Simulation summary

* adsorption structure of SiBr4 on bare, non-hydroxylated m-ZrO2(-111), undissociated, 0.75 molecules/nm²: HSE06-D3//r²SCAN+rVV10 (remark: not checked against measurements; at best metastable, as a reacted form is lower in r2SCAN+rVV10) energy of adsorption, negative when adsorption is favorable -1.18 eV
* ferroelectric Pca2_1 Hf0.5Zr0.5O2(001) film sandwiched between Mo(110) electrodes under short-circuit conditions, 8 cation planes thick, ordered alloy, bcc Mo strained to fit the film, single domain, polarization counted from cubic fluorite, with Sn in place of all the outermost cations at its top interface: PBEsol on r²SCAN+rVV10 geometries (remark: not checked against measurements; an interface reacted; such voltages were far off in lab checks, mostly with the wrong sign) Vbi at D = 0 (top electron barrier minus bottom) 0.56 V
* titanium disilicide (TiSi2) [No. 70], antimony atoms randomly occupying silicon lattice sites, defect-to-lattice-site ratio 2.9:100, corresponding to 4% of the silicon positions: LDA on PBEsol geometries Fermi-level DOS per atom 0.36 states/(eV atom)
* O vacancy near the SiO2/GaN interface, polar faces of GaN, 1.1 Å into the amorphous SiO2 from interface 2, the N face, (000-1), of GaN against SiO2, total charge 0, reaction: Si-Si + H2 → Si-H + H-Si: RPBE (remark: one path at one site in one model; not checked against measurements) EIS relative to neutral site + H2(g) 0.20 eV, transition-state energy relative to the isolated neutral site and gas-phase H2 2.75 eV, relative energy of the final state (zero: separated neutral site and H2 gas molecule) 1.15 eV
* reconstructed bare β-Si3N4(0001), one impact of a neutral 25 eV Ar atom, 0° incidence, targeted 0.1 Å from the highest atom, which is N, passing 0.10 Å from N level with the top and 1.47 Å from Si 0.6 Å under the top, 0 K slab, when the force on the projectile peaks: r²SCAN molecular dynamics (remark: one trajectory, not a mean) F_net on the projectile 21.7 eV/Å, projectile distance to the closest nitrogen atom 1.64 Å, projectile depth below the topmost host atom (negative if above) -1.19 Å, kinetic energy of the projectile 9.52 eV
* ordered ZnSe0.25S0.75 [No. 215], tellurium replacing selenium (Te_Se), alloy with ordered site occupancies: r²SCAN with HSE06 band edges sole stable charge state 0.00 e
* bare Mo(110) surface, band of the skeletal bend at N bonded to two C and two Mo (mixed with the rock of CH3 bonded to N; symmetric Mo-N stretch of N bonded to two C and two Mo; one mode per cell) at the reacting site before the step NMe2* + H* → HNMe2 (earlier: HNMe2 dissociates at a bond to H), 1.1 nm² surface cell: r²SCAN+rVV10 (remark: not checked against measurements) infrared band strength per cell for out-of-plane polarisation 0.0 km/mol
* otherwise H-saturated Si(110) surface, band of the Si-H stretch of SiH bonded to three Si (3 modes per cell) at the reacting site after the step SiHCl3(g) → SiHCl2* + Cl* (at two bonded surface atoms (bare Si and bare Si)), 1.3 nm² surface cell: r²SCAN+rVV10 (remark: not checked against measurements; the product may have lower forms) infrared band strength per cell for out-of-plane polarisation 13 km/mol